Computed values

Q: What does r2SCAN give for a P(O) center in zircon-type HfSiO₄?
A: The nearest-neighbour distance dNN of P (neighbour: O), charge +5 is 1.54 Å, the P displacement from the ideal lattice site, charge state +5 is 1.38 Å, the nearest-neighbour distance dNN of P (neighbour: O), charge +3 is 1.67 Å, the P displacement from the ideal lattice site, charge state +3 is 1.25 Å, the nearest-neighbour distance dNN of P (neighbour: O), charge +1 is 1.76 Å and the P displacement from the ideal lattice site, charge state +1 is 0.70 Å.

Task: estimate the LAK on r²SCAN geometries result for N-doped 4H-SiC (P6₃mc, 1.0×10²¹ cm⁻³, 2.08% of C sites substituted) (charge-neutral periodic doping, quasicubic site bonded to 4 silicon atoms, cell fixed to the undoped r2SCAN lattice, dopant site symmetry 3m, no spin-orbit interaction) (remark: the same calculation in HSE06 missed its lab check; another form is close in energy, and other methods may prefer it).
Answer: computed ΔEg (undoped host, same electron density, jellium background) -0.025 eV, optical effective mass for the same electron doping modelled by a uniform neutralising background instead of dopants 0.441 m₀ and unscreened ωp of the jellium-compensated pristine host at equal electron concentration 1.77 eV

Task: estimate the PBEsol + Landauer transport result for the Σ19 (116)[1-10] symmetric tilt grain boundary in rock-salt TiN (remark: the same calculation in r2SCAN missed its lab check on pure metals' clean boundaries).
Answer: Sharvin-corrected specific resistance 2.08 fΩ m², average electron reflection coefficient 70.8 % and area-normalised Landauer conductance, G/A 0.3402 ×10¹⁵ S/m²

Q: What does r2SCAN give for the Hᵢ–Cᵢ pair in diamond cubic Si (charge 0, C1 symmetry, local vibrational mode: the 7th highest of 7, mostly of atoms other than the defect's H and C)?
A: The proportion of the vibrational mode's kinetic energy localised on the carbon of the defect is 0.06.

Task: estimate the r²SCAN+rVV10 result for TiBr₄ adsorbed on the clean, buckled-dimer Ge(100)-p(2×2) surface (molecular adsorption, coverage 0.78 nm⁻²).
Answer: shortest Br_ads–Ge_surf bond distance 2.62 Å, shortest Ti_ads–Ge_surf bond distance 2.58 Å and largest change in bromine-titanium bond length on adsorption 0.344 Å

Q: What does r²SCAN+rVV10 give for the reaction MoOCl4 → MoOCl3* + Cl* (dissociative adsorption) on bare Ru(0001) (1.01 nm² cell) (remark: this method missed its lab check on barriers; a lower path may exist; no saddle was found)?
A: The activation energy from the start of the reaction path is 0.00 eV.

Task: estimate the LDA result for t-phase (P42/nmc) ZrO₂ with La and Ce dopants on 12.5% and 6.25% of the cation sites and compensating vacancies on 3.12% of the O sublattice (stress-free, Zr₂₆La₄Ce₂O₆₂ SQS supercell, one configuration) (remark: not checked against measurements; the tetragonal cell is distorted, and is tetragonal only on average).
Answer: smallest of the three pseudocubic lattice parameters 5.124 Å, length of the middle pseudocubic axis 5.153 Å and pseudocubic long-axis length 5.158 Å

Task: estimate the harmonic transition-state theory on RPBE//rev-vdW-DF2 result for C₂H₆_ad → 2 CH₃_ad on Al/Sc-terminated Al₃Sc(111).
Answer: log₁₀(k_−1/s⁻¹), reverse step, per site with θ = 1 for each reacting adsorbate, T = 300 °C -4.5 and log10 of the reactive sticking coefficient at 300 °C -24.6

Task: estimate the HISS result for non-defect O atom near the interface of a-In₃GaZn₂O₈ with an a-HfO₂ overlayer (0.5 Å into the amorphous In3GaZn2O8 from interface 1, total charge +1, reaction: O-H → H on another O, sought towards the channel's middle) (remark: one path at one site in one model; not checked against measurements).
Answer: reverse activation energy 0.82 eV

Q: What does scalar-relativistic MP2 give for a neutral Kr atom interacting with a neutral Xe atom in vacuum (lowest-lying state found, measured from the free-atom dissociation limit) (remark: the same calculation in r2SCAN missed its lab check on noble gases' repulsion below 80 eV)?
A: The interatomic potential at 1.1 Å is 180.4 eV, the interatomic potential at 1.2 Å is 128.0 eV, the interatomic potential at 1.3 Å is 91.53 eV, the interatomic potential at 1.4 Å is 65.99 eV, the interatomic potential at 1.5 Å is 48.42 eV and the interatomic potential at 1.6 Å is 36.29 eV.

Task: estimate the scalar-relativistic r²SCAN result for an isolated pair of neutral Ge and Hf atoms (lowest electronic state found, the interaction energy over the bare nuclei's repulsion) (remark: not checked against measurements; lacks spin-orbit coupling, which matters here).
Answer: φ(r = 1 Å) 0.00525, φ(r = 1.1 Å) 0.00365, φ(r = 1.2 Å) 0.00253, φ(r = 1.3 Å) 0.00174, φ(r = 1.4 Å) 0.00119 and φ(r = 1.5 Å) 0.000798

Task: estimate the ωB97M-V//r²SCAN+rVV10 result for SF₆/GaN(101̄0), clean surface (molecular adsorption, coverage 1.01 nm⁻²) (remark: not checked against measurements; at best metastable, as a reacted form is lower in r2SCAN+rVV10).
Answer: adsorption energy (negative if bound) -0.35 eV

Q: What does PW6B95-D3(BJ)//ωB97X-D3(BJ) give for the gas-phase reaction MoH2Cp2 + Si(OH)2(OSiH3)2 → MoH(OSi(OH)(OSiH3)2)Cp2 + H2 (second reactant: a molecular model of a geminal silanol; surface modeled: silica) (remark: not checked against measurements)?
A: The heat of reaction ΔH at 298 K is -20.1 kJ mol⁻¹.

Task: estimate the r²SCAN-D4//ωB97X-D3(BJ) result for dissociative ionization of gas-phase SnH₃(NH₂) by electron impact to give SnH₂(NH₂)⁺ + H + 2e⁻ (remark: not checked against measurements).
Answer: thermodynamic threshold energy at 0 K 9.97 eV

Q: What does HSE06 give for a Ni(Si) center in 4H-SiC (#186) (ground-state configuration in each charge state) (remark: not checked against measurements)?
A: The relaxation volume for q = -1, EF at the VBM is 3.1 Å³, the relaxation volume for q = -1, EF at the CBM is 2.7 Å³, the formation energy shift per percent of tensile biaxial (001) strain, q = -1, at EF = EV is -45 meV/% and the linear coefficient of E_f(ε) for uniaxial stress in the [100] direction, ε > 0 in tension, charge state -1, εF at the VBM is -18 meV/%.

Task: estimate the PBEsol on HSE06 geometries result for the model's 40 O atoms bonded to three Hf in the amorphous HfO2 in a stack of HfO₂/SiO₂/(110) Si heterostructure (remark: atoms' shifts narrowly missed their lab check; one small model of the interface; includes this model's interface dipole).
Answer: initial-state ⟨ΔBE⟩ of O 1s vs. the interior average of the amorphous SiO₂ on top of the channel -0.32 eV, minimum initial-state O 1s core-level shift relative to the mean binding energy inside the amorphous SiO₂ on the top surface of the channel -0.88 eV and highest initial-state ΔEB(O 1s) relative to the mean EB inside the amorphous SiO₂ layer on the upper side of the channel -0.05 eV